[HSE06-D3(BJ)//r²SCAN+rVV10] amorphous SiO2 with 4.1 OH per nm², reaction (O)2Al(OiPr)* + H2O → (O)2Al(OH)* + iPrOH (co-reactant's ligand exchange; following O-H* + AlMe2(OiPr) → O-AlMe(OiPr)* + CH4 and then O-H* + O-AlMe(OiPr)* → (O)2Al(OiPr)* + CH4; the grafted Al is bonded to two O, one OH and one Si of the surface), 1.45 nm² cell (remark: r2SCAN+rVV10 missed its lab check on barriers; one patch of a glass that a learned potential made): barrier height ΔE‡ referenced to the adsorbed reactant state = 0.37 eV, relative energy of the TS (separated reactants = 0) = -0.83 eV, reverse energy barrier from the product state before desorption = 0.66 eV, overall energy barrier including desorption (largest rise from any state to a subsequent one) = 1.81 eV